Q: What does HSE06 on r2SCAN geometries give for an O atom (bonded to 3 In and 1 Zn; 2.73 Å from the defect) at an O vacancy (charge 0; the missing O was bonded to 3 In and 1 Ga; nearest metals Ga at 1.4 Å, In at 1.8 Å, In at 2.3 Å, In at 2.9 Å and Ga at 3.7 Å) in a-In–Ga–Zn–O with cation ratio In:Ga:Zn = 3:2:1 (remark: such values missed their lab check; a learned potential made the glass; the structure isn't a minimum in HSE06)?
A: The ¹⁷O quadrupole coupling constant (C_Q) is 4.23 MHz.

Q: What does r2SCAN on r2SCAN+rVV10 geometries give for a C atom (bonded to 3 H and N; one of 2 alike) of gaseous N,N-dimethylpropylamine (NMe2Pr) (isolated molecule)?
A: The ground-state Bader charge of C is 0.36 e and the Bader charge on C in the core-hole state, including the charge of the hole is -0.74 e.

Task: estimate the HSE06 on r2SCAN geometries result for a Ga atom (bonded to 4 O; 2.65 Å from the defect) at an O vacancy holding one H (charge +1; as H on metal; the missing O was bonded to 3 Ga; nearest metals Ga at 2.0 Å, Ga at 2.2 Å, Ga at 2.7 Å, Ga at 3.0 Å and Ga at 3.3 Å) in amorphous In-Ga oxide (In:Ga = 1:5) (remark: such values missed their lab check; a learned potential made the glass; includes a lasting rearrangement of the glass; the sign means little, as η is near 1).
Answer: C_Q(⁷¹Ga) -14.8 MHz

Q: What does r²SCAN give for an In atom (bonded to 4 O; to 5 O without the defect; 2.32 Å from the defect) at an O vacancy (charge +2; the missing O was bonded to 2 In and 1 Ga; nearest metals In at 2.1 Å, In at 2.3 Å, Ga at 2.7 Å, Ga at 3.3 Å and Ga at 3.9 Å) in low-density amorphous structure of InGaZnO4 at 4.75 grams per cubic centimetre (remark: such values missed their lab check, which had only other elements; a learned potential made the glass)?
A: The ¹¹⁵In quadrupolar coupling constant C_Q is -304 MHz and the asymmetry ηQ of the quadrupole coupling tensor is 0.69.

Task: estimate the rev-vdW-DF2 result for the I_W defect 2.2 Å below the W(110) surface (remark: this method missed its lab check on pure metals).
Answer: substitutional formation energy E_f (μ_I from gaseous HI minus 1/2 H2, μ_W from bulk solid W) 4.82 eV and segregation energy relative to the equivalent site 4.4 Å below the surface (negative if this site is favored) 0.22 eV

Q: What does HSE give for B migration by the interstitial mechanism in C in Fd-3m (path: the lowest for long-range travel, charge -1)?
A: The migration barrier is 4.06 eV.

Q: What does scalar-relativistic Hartree-Fock give for the S–Ca pair (neutral atoms, isolated) (lowest electronic state found, head-on collision, by centre-of-mass energy) (remark: not checked against measurements)?
A: The minimum internuclear distance at a collision energy of 1 eV is 1.877 Å, the minimum internuclear distance at a collision energy of 3 eV is 1.802 Å, the minimum internuclear distance at a collision energy of 10 eV is 1.574 Å, the minimum internuclear distance at a collision energy of 30 eV is 1.267 Å, the minimum internuclear distance at a collision energy of 100 eV is 0.966 Å and the minimum internuclear distance at a collision energy of 300 eV is 0.704 Å.

Q: What does RPBE ΔSCF on r2SCAN+rVV10 geometries give for a Fe atom (in C4FeO4; bonded to 4 C, and to 3 Cu of the surface) of reacted Fe(CO)5 (split into C4FeO4 (on Cu) and CO (on Cu)) on Cu(111) (clean surface) (coverage 1.14 per nm²) (remark: not checked against measurements; other products may be lower; less sure for a transition metal in a compound)?
A: The Fe 2p3/2 CLS relative to Fe coordinated to 5 C in an isolated Fe(CO)5 molecule, with the pre-adsorption surface work function added is -3.44 eV.

Task: estimate the transition-state theory on ωB97M(2)//PBE0-D3(BJ) result for the gas-phase reaction Ta(NtBu)(NMe2)3 + H2 → Ta(NtBu)H(NMe2)2 + HNMe2 (remark: not checked against measurements).
Answer: log10 of the rate per molecule in s⁻¹ at a co-reactant partial pressure of 100 Pa and 200 °C -7.6, log10 of the rate per molecule in s⁻¹ at a co-reactant partial pressure of 100 Pa and 300 °C -5.6 and log10 of the rate per molecule in s⁻¹ at a co-reactant partial pressure of 100 Pa and 400 °C -4.1

Q: What does r²SCAN give for an O atom (bonded to 1 In, 1 Ga and 1 Zn; 2.75 Å from the defect) at interstitial H (charge -1; as a hydroxyl; nearest metals Zn at 2.4 Å, Zn at 2.5 Å, Ga at 2.5 Å, Zn at 2.8 Å and In at 3.1 Å) in a-In–Ga–Zn–O with cation ratio In:Ga:Zn = 1:3:2 (remark: not checked against measurements; a learned potential made the glass; metals trap two of the electrons, and in HSE06 such forms are almost never as stable as charge +1; includes a lasting rearrangement of the glass; without the cell's charged background, about 0.2 eV higher per unit of positive charge; with the core hole its sign may differ)?
A: The O 1s XPS binding energy shift (initial-state approximation) referenced to the mean of all O sites in the defect-free film is -0.42 eV and the O 1s BE shift (initial state only, same atom, defective minus pristine) is -0.16 eV.

Task: estimate the r2SCAN + SOC result for CaGe2 in P63mc (r2SCAN structure).
Answer: ballistic conductance per unit area across the (0001) plane 0.0555 ×10¹⁵ S/m², ballistic conductance per unit area across the (10-10) plane 0.0692 ×10¹⁵ S/m², ballistic conductance per unit area across the (11-20) plane 0.0698 ×10¹⁵ S/m² and ballistic conductance per unit area across the (10-11) plane 0.0691 ×10¹⁵ S/m²

Q: What does rev-vdW-DF2//r2SCAN+rVV10 give for the reaction CH3* + H* → CH4(g) (recombinative desorption) at two bonded surface atoms (Ge-CH3 and Ge-H) on H-covered Ge(110) surface, apart from the reacting sites (1.36 nm² cell) (remark: not checked against measurements; the surface rearranged as it relaxed)?
A: The reaction energy including product desorption is 0.59 eV, the ΔE(ads. products), pre-desorption reaction energy is 0.45 eV and the desorption energy E_des (gaseous product) is 0.14 eV.

Task: estimate the r2SCAN on HSE06 geometries result for interstitial Si in 4H-SiC in P63mc (4H polytype, charge +3, spin 1/2, about C3v symmetry, nucleus: Si with 4 C at 1.83 to 2.06 Å and 1 Si at 2.36 Å, 2.36 Å from the atom with the most spin, mean of 3 alike) (remark: this charge is never the stable one).
Answer: Voronoi atomic spin population ρ 0.036 electrons

Q: What does DD-PBE0 on r2SCAN+rVV10 geometries give for rutile-structured TiO2 with 1 indium substituted for titanium and 1 interstitially incorporated lithium per 8 formula units (lowest arrangement found, stress-free, space group P1) (remark: not checked against measurements)?
A: The calculated energy gap is 3.59 eV.

Task: estimate the RPBE//r2SCAN+rVV10 result for the reaction N (adatom) + Si (top layer) → N (top layer) + Si (adatom) (an adatom's exchange into the top layer) on adsorbate-free Si(001)-(2×1) strained biaxially by +1.5% in the surface plane (2.44 nm² cell) (remark: not checked against measurements).
Answer: reaction energy ΔE 0.55 eV

Q: What does HSE06 on r2SCAN geometries give for an O atom (bonded to 3 Ga at 1.85 to 2.14 Å) in amorphous In-Ga oxide (In:Ga = 3:1) (defect-free, quenched sample 4) (remark: such values missed their lab check; a learned potential made the glass)?
A: The ¹⁷O quadrupole coupling constant (C_Q) is 4.14 MHz.

Task: estimate the optB88-vdW//rev-vdW-DF2 result for the reaction Al(acac)(CH3)* → Al(CH3)* + acac* on Mo(110) (acac: acetylacetonate) (remark: this method puts whole depositions too far uphill).
Answer: reaction energy with each species adsorbed separately 0.31 eV

Q: What does r²SCAN give for a free-standing 0.75 nm thick (101) film of dimolybdenum nitride in I41/amd, No. 141 (12 atomic layers, both faces Mo-terminated and cut 0.94 Å above the next Mo/N layer)?
A: The DOS at EF is 0.704 states/(eV atom).

Q: What does r2SCAN-D4/SMD//B3LYP-D4 with no outer waters give for the aqueous ligand substitution [MoCl4(H2O)2] + Cl⁻ → [MoCl5(H2O)]⁻ + H2O (remark: the same calculation in ωB97M-V/SMD missed its lab check; the method's mean absolute error on like measurements is 8.8 log units)?
A: The log10 K_assoc at T = 25 °C is 8.0.

Task: estimate the r²SCAN result for an O atom (bonded to 2 In and 2 Zn; 2.76 Å from the defect) at an O vacancy holding two H (charge 0; as two H on metals; the missing O was bonded to 2 In and 2 Zn; nearest metals In at 2.1 Å, Zn at 2.2 Å, Zn at 2.3 Å, In at 2.3 Å and Zn at 3.3 Å) in a-In-Zn-O (cation ratio In:Zn = 2:1) (remark: not checked against measurements; a learned potential made the glass; with the core hole its sign may differ).
Answer: O 1s XPS binding energy shift (initial-state approximation) referenced to the mean of all O sites in the defect-free film 0.05 eV and O 1s BE shift (initial state only, same atom, defective minus pristine) -0.08 eV

Q: What does DD-PBE0 on r2SCAN+rVV10 geometries give for perovskite SrTiO3 with 1 Mg for Ti and 2 La for Sr in 4 formula units (lowest arrangement found, stress-free, space group P1) (remark: not checked against measurements)?
A: The calculated energy gap is 3.75 eV.

Task: estimate the ωB97M(2)//PBE0-D3(BJ) result for the gas-phase reaction Ti(CF3)(NMe2)3 → Ti(CF3)(NMe2)2 + NMe2 (remark: not checked against measurements; a species has a lower, rearranged form).
Answer: DH_298 (bond dissociation enthalpy) 373.3 kJ mol⁻¹

Task: estimate the rev-vdW-DF2 result for tantalum replacing one host atom in the outermost plane of the rhodium (100) surface.
Answer: Ta height above the topmost atoms of the clean surface 0.04 Å, Ta off-centering distance 0.04 Å, d_min(Ta–Rh) 2.64 Å, net charge on tantalum (Bader partitioning) 1.25 e and maximum host-atom displacement 0.04 Å

Task: estimate the harmonic transition-state theory on RPBE//rev-vdW-DF2 result for surface decomposition of WOF4* to WOF3* + F* on the Si termination of tetragonal-phase WSi2(112) (remark: the saddle is mainly another motion than the bond's breaking).
Answer: log10 of the rate constant of the forward reaction in s⁻¹ at 200 °C 7.6, log10 of the rate constant of the forward reaction in s⁻¹ at 300 °C 8.4, log10 of the rate constant of the forward reaction in s⁻¹ at 400 °C 9.0, lg(k_rev/s⁻¹) at 300 °C, site-normalised, unit coverages -6.9 and reactive sticking coefficient at 300 °C (log10) -8.1

Q: What does r²SCAN give for an In atom (bonded to 5 O; 3.87 Å from the defect) at an O vacancy (charge 0; the missing O was bonded to 4 In; nearest metals In at 2.2 Å, In at 2.2 Å, In at 2.4 Å, In at 2.4 Å and In at 3.1 Å) in amorphous In-Ga-Zn oxide (In:Ga:Zn = 4:2:3) (remark: not checked against measurements; a learned potential made the glass; with the core hole its sign may differ)?
A: The In 1s XPS binding energy shift (initial-state approximation) referenced to the mean of all In sites in the defect-free film is 0.00 eV and the In 1s BE shift (initial state only, same atom, defective minus pristine) is 0.09 eV.

Task: estimate the DD-PBE0 on HSE06 geometries result for N on O's site in α-quartz GeO2 in P3121 (charge +1, spin 1, about C1 symmetry, nucleus: Ge with 3 O at 1.71 to 1.72 Å and 1 N at 1.95 Å, 1.95 Å from the atom with the most spin) (remark: a lower, rearranged state exists).
Answer: CQ(⁷³Ge) -65.4 MHz and Voronoi atomic spin population ρ -0.006 electrons

Task: estimate the HSE06 ΔSCF on r2SCAN+rVV10 geometries result for an Al atom (bonded to 2 C and Cl, and to N of the surface) of intact adsorbed AlMe2Cl on (3NH2 + NH3)/AlN(0001) with one adsorbate on each top-layer Al (coverage 1.00 per nm²) (remark: its lab check passed, but had no case like this; the slab has an unscreened polarization field; the slab's own field lowers the top's lines by roughly 0.55 eV against the substrate's; its calibration, in a metal, may not carry over).
Answer: Al 2p3/2 core ionization energy (relative to the vacuum level of the surface with no adsorbate, calibrated using one experimental peak) 77.02 eV

Task: estimate the RPBE//rev-vdW-DF2 result for Rh(C2H4) adsorbate on Si-terminated RhSi(011) with the MnP structure (lattice axes b < a < c) (remark: the same calculation in rev-vdW-DF2 missed its lab check).
Answer: formation energy E_f with respect to solid rhodium and gaseous CH4 and H2 1.93 eV

Q: What does LC-ωPBE-D3(BJ)/SMD//B3LYP-D4 give for the aqueous oxidation of the Ga-P bond of GaCl2(H2O)-PH2 (a cluster model of GaP) by H2O2 (3 further explicit waters, etchant at 1 mol/L, multistep oxidation) (remark: this method missed its lab check; includes the metal's uptake of water; the metal may hold too few waters)?
A: The ΔGRC relative to isolated reactants (T = 25 °C) is 7.7 kJ mol⁻¹, the Gibbs energy of the first transition state relative to the separated reactants (P-O forms, O-O breaks and H transfer, 25 °C) is 123.9 kJ/mol, the Gibbs energy of the first intermediate relative to the separated reactants (with the bond whole and no new group other than water on the metal after the oxidant has split, 25 °C) is -343.3 kJ/mol, the Gibbs energy of the second intermediate relative to the separated reactants (with the bond whole and no new group other than water on the metal after the oxidant has split, 25 °C) is -330.4 kJ/mol, the TS3 free energy referenced to the free reactants (Ga-O bond making, 25 °C) is -313.8 kJ mol⁻¹ and the Gibbs energy of the third intermediate relative to the separated reactants (with the bond whole and a new group other than water on the metal after the oxidant has split, 25 °C) is -320.5 kJ/mol.

Task: estimate the PBEsol on rescaled r2SCAN geometries result for N trapped at a vacancy of Al in Ru2Al3 in I4/mmm (the lowest of the inequivalent Al sites, N next to 1 Al and 4 Ru) (remark: not checked against measurements).
Answer: binding energy of interstitial nitrogen to the vacancy excluding ZPE (positive for attraction) 0.86 eV and N–vacancy binding energy (relative to interstitial N, positive for attraction, with r2SCAN ZPE correction) 0.88 eV

Q: What does a collision-limit estimate on ωB97M-V//PBE0-D3(BJ) give for the gas-phase reaction Ti(OEt)4 → Ti(OEt)3 + OEt (remark: not checked against measurements; unsure, as CCSD(T) disagrees)?
A: The upper-bound log10 k(p→∞) at 200 °C, with k in s⁻¹ is -20.4, the upper-bound log10 k(p→∞) at 300 °C, with k in s⁻¹ is -13.1 and the upper-bound log10 k(p→∞) at 400 °C, with k in s⁻¹ is -7.9.

Q: What does TASK on r2SCAN geometries give for InGaZnO4 (space group R3m) with 6.25% Nb substitution on the Zn sublattice (7.7×10²⁰ cm⁻³) (crystal with Ga and Zn in separate layers, periodic array of neutral dopants, at the undoped r2SCAN lattice, no spin-orbit coupling) (remark: not checked against measurements; dopant states pin the Fermi level, so the carrier count is an estimate)?
A: The mean energy of the second-lowest majority-spin Nb d level in the conduction band (above the valence band edge) is 5.92 eV, the bottom of the second-lowest majority-spin Nb d level in the conduction band (above the valence band edge) is 5.80 eV, the top of the second-lowest majority-spin Nb d level in the conduction band (above the valence band edge) is 6.05 eV, the filling of the second-lowest majority-spin Nb d level in the conduction band is 0.0 % and the share on Nb of the second-lowest majority-spin Nb d level in the conduction band is 51 %.